DFT results

amorphous HfO2 surface at a coverage of 6.7 OH per nm², C atom (in CH3; bonded to 3 H, and to O of the surface) of reacted CH2 (turned into CH3 (with H from the slab, on O)), surface concentration Γ = 0.84 nm⁻² by r2SCAN ΔSCF on r2SCAN+rVV10 geometries (remark: not checked against measurements; one small patch, and a learned potential made the glass; other products may be lower) → XPS chemical shift of C 1s vs. C bonded to 4 H in CH4(g) -0.30 eV, initial-state component of the C 1s binding energy shift with respect to C coordinated by 4 H atoms in gaseous CH4 1.41 eV, final-state relaxation contribution to the C 1s chemical shift from carbon bonded to 4 hydrogen atoms in the free CH4 molecule -1.71 eV
CH2⁻ + SiH3 fragmentation channel in DEA to gaseous CH2SiH3, parent molecule: silylmethyl radical by B2GP-PLYP-D3(BJ)//ωB97X-D3(BJ) (remark: not checked against measurements) → 0 K thermochemical threshold energy 3.57 eV
interstitial O in amorphous In-Ga-Zn oxide (In:Ga:Zn = 3:2:1), at a site where it rests at charge 0 as a peroxide ion, with O bonded to In at 2.14 Å, In at 2.14 Å, and O bonded to Zn at 1.96 Å, In at 2.24 Å, Zn at 2.30 Å by HSE06 (relaxed in HSE06) (remark: a learned potential made the glass; not checked against measurements, and a related check on crystals missed; one site in one model) → transition level ε(0/−) measured down from the CBM 1.03 eV, transition level ε(−/2−) measured down from the CBM 1.17 eV, transition level ε(0/2−) measured from the VBM 1.39 eV, transition level ε(0/−) measured from the VBM 1.46 eV, transition level ε(−/2−) measured from the VBM 1.32 eV
Hf4NiP (P4/mcc), r2SCAN-relaxed structure by HSE06 + Boltzmann transport with a constant mean free path (remark: the same calculation in r2SCAN missed its lab check) → 295 K Hall concentration (unsigned, from the mean Hall coefficient) 1.42 ×10²² cm⁻³, Hall mobility per nanometre of carrier mean free path (T = 295 K) 2.29 cm²/Vs
interstitial Cl in non-crystalline Ga-Zn oxide of metal ratio Ga:Zn = 1:2, at a site where it relaxes in charge state -1 to a chloride ion with Cl–Zn bond lengths of 2.41, 2.42 and 2.47 Å, Fermi level at the CBM, relative to ½Cl2 by DD-PBE0 (remark: a learned potential made the glass; not checked against measurements; one site in one model) → formation energy at charge -1 -2.34 eV
bare Ru(0001), reaction HfCp2Cl2 → Hf(C5H5)2Cl* + Cl* (HfCp2Cl2 = dichlorobis(cyclopentadienyl)hafnium) at a full inhibitor layer of (dimethylamino)trimethylsilane (bound by SiMe3(NMe2) → SiC5H14N* + ½ H2; 1.9 per nm²), less one molecule per cell,, 1.57 nm² cell by optB88-vdW//r2SCAN+rVV10 (remark: not checked against measurements; from a constrained structure, not a true saddle) → ΔETS (vs. separated reactants) -1.23 eV, surface reaction barrier starting from the adsorbed state 0.28 eV, ΔE‡ shift of the TS level by the inhibitor (inhibited − uninhibited, best site on each) 0.30 eV
α-quartz SiO2 (P3221), As on Si's site next to interstitial H, net spin 1 μB at charge +1 and 0 μB at charge 0, in a metastable form at charge +1 by HSE06 (remark: it has rearranged away from the named sites; one charge is never the lowest (negative U)) → transition level ε(+/0) measured from the VBM 1.37 eV, transition level ε(+/0) measured down from the CBM 6.45 eV
the gas-phase dissociation Ir(chd) → Ir + chd, chd: 1,3-cyclohexadiene by B2GP-PLYP-D3(BJ)//ωB97X-D3(BJ) (remark: not checked against measurements; includes a large, rough spin-orbit shift) → BDE(0 K) 2.58 eV